Calculated properties

Compound	Symmetry	Case	Theory	Result
Sr-Hf-Ti-Ir compound SrHfTiIr2	#119	193Ir Mössbauer spectrum	r2SCAN meta-GGA	isomer shift against Ir metal (Ir) 2.75 mm/s
scandium ruthenium iridium carbide (ScRu2IrC)	#123	193Ir Mössbauer spectrum	r2SCAN meta-GGA	isomer shift against Ir metal (Ir) 0.04 mm/s
Cr-Rh-Ir compound Cr2Rh6Ir	#12	193Ir Mössbauer spectrum	r2SCAN meta-GGA	isomer shift against Ir metal (Ir) 1.09 mm/s
Zr-Ir-Cu-Al compound Zr3IrCu2Al3	#189	193Ir Mössbauer spectrum	r2SCAN meta-GGA	isomer shift against Ir metal (Ir) 1.38 mm/s
Y-Ir-Au-In compound Y2IrAuIn4	#38	193Ir Mössbauer spectrum	r2SCAN meta-GGA	isomer shift against Ir metal (Ir) -0.31 mm/s
6H-perovskite Ba3NiIr2O9	-	193Ir Mössbauer spectrum	r2SCAN meta-GGA	isomer shift against Ir metal (Ir) -0.22 mm/s
Ni-Ir-Pd compound Ni4IrPd	#123	193Ir Mössbauer spectrum	r2SCAN meta-GGA	isomer shift against Ir metal (Ir) 0.64 mm/s
yttrium iridium aluminum germanide (YIrAl4Ge2)	#166	193Ir Mössbauer spectrum	r2SCAN meta-GGA	isomer shift against Ir metal (Ir) 1.40 mm/s
Sc-Ni-Ir-Al compound Sc3NiIr2Al3	#189	193Ir Mössbauer spectrum	r2SCAN meta-GGA	isomer shift against Ir metal (Ir) 2.10 mm/s
IrAt3	C2/m	193Ir Mössbauer spectrum	r²SCAN+rVV10	isomer shift against Ir metal (Ir) -1.48 mm/s
iridium copper boride (Ir2CuB2)	#139	193Ir Mössbauer spectrum	r2SCAN meta-GGA	isomer shift against Ir metal (Ir) 0.17 mm/s
lanthanum iridium telluride (La2IrTe)	#160	193Ir Mössbauer spectrum	r²SCAN+rVV10	isomer shift against Ir metal (Ir) 3.58 mm/s
calcium iridium fluoride (CaIrF6)	#12	193Ir Mössbauer spectrum	r2SCAN meta-GGA	isomer shift against Ir metal (Ir) -1.76 mm/s
Ba-Ir-Au compound Ba6IrAu2	#58	193Ir Mössbauer spectrum	r2SCAN meta-GGA	isomer shift against Ir metal (Ir) 3.16 mm/s
Mg-Ir compound MgIr	#221	193Ir Mössbauer spectrum	r2SCAN meta-GGA	isomer shift against Ir metal (Ir) -0.19 mm/s; quadrupole splitting (Ir) 0.00 mm/s
Hf-Ir-Pd-Zn compound HfIrPdZn	#216	193Ir Mössbauer spectrum	r2SCAN meta-GGA	isomer shift against Ir metal (Ir) 1.04 mm/s; quadrupole splitting (Ir) 0.00 mm/s
Ti3CoIr2	P4/mmm	193Ir Mössbauer spectrum	r2SCAN meta-GGA	isomer shift against Ir metal (Ir) 1.32 mm/s
ScZrIrZn	F-43m	193Ir Mössbauer spectrum	r2SCAN meta-GGA	isomer shift against Ir metal (Ir) 1.78 mm/s; quadrupole splitting (Ir) 0.00 mm/s
Ca4IrPt	C2/c	193Ir Mössbauer spectrum	r2SCAN meta-GGA	isomer shift against Ir metal (Ir) 1.69 mm/s
IrCu2	C2/m	193Ir Mössbauer spectrum	r2SCAN meta-GGA	isomer shift against Ir metal (Ir) 0.45 mm/s
Mg-Zr-Ir-Cu compound MgZrIrCu	#216	193Ir Mössbauer spectrum	r2SCAN meta-GGA	isomer shift against Ir metal (Ir) 1.88 mm/s; quadrupole splitting (Ir) 0.00 mm/s
Zr3Ir2	P-3m1	193Ir Mössbauer spectrum	r2SCAN meta-GGA	isomer shift against Ir metal (Ir) 2.34 mm/s
nickel iridium oxide (NiIrO4)	#13	193Ir Mössbauer spectrum	r2SCAN meta-GGA	isomer shift against Ir metal (Ir) 0.45 mm/s
Mg-V-Ir compound Mg3VIr4	#123	193Ir Mössbauer spectrum	r2SCAN meta-GGA	isomer shift against Ir metal (Ir) 0.25 mm/s
Y-Nb-Ir compound Y2NbIr3	#194	193Ir Mössbauer spectrum	r2SCAN meta-GGA	isomer shift against Ir metal (Ir) 1.28 mm/s
cesium sodium iridium oxide (Cs3NaIrO4)	#15	193Ir Mössbauer spectrum	r2SCAN meta-GGA	isomer shift against Ir metal (Ir) 1.78 mm/s
strontium zinc iridium oxide (Sr2ZnIrO6)	#87	193Ir Mössbauer spectrum	r2SCAN meta-GGA	isomer shift against Ir metal (Ir) 0.85 mm/s
Ti-Ir-Cu compound Ti2IrCu	#123	193Ir Mössbauer spectrum	r2SCAN meta-GGA	isomer shift against Ir metal (Ir) 2.04 mm/s
Ti-Ir-Zn compound TiIrZn2	#59	193Ir Mössbauer spectrum	r2SCAN meta-GGA	isomer shift against Ir metal (Ir) 0.81 mm/s
Sr-Ir-Pt-Al compound SrIrPtAl5	#44	193Ir Mössbauer spectrum	r2SCAN meta-GGA	isomer shift against Ir metal (Ir) 1.20 mm/s
lanthanum iridium chloride (La2IrCl)	#166	193Ir Mössbauer spectrum	r²SCAN+rVV10	isomer shift against Ir metal (Ir) 3.79 mm/s
Rh-Ir-Al compound Rh4IrAl5	#123	193Ir Mössbauer spectrum	r2SCAN meta-GGA	isomer shift against Ir metal (Ir) -0.49 mm/s